First-principles data

1. BaAuAl2Si (I4mm, no. 107), 197Au Mössbauer resonance: DFT (r2SCAN) Au Mössbauer ΔEQ -0.46 mm/s, Vzz(Au) -4.29 ×10²¹ V/m², η of the EFG at Au 0.00
2. Rb4U3S10 (Cmmm, no. 65): r²SCAN+rVV10 calculated electronic band gap 0.70 eV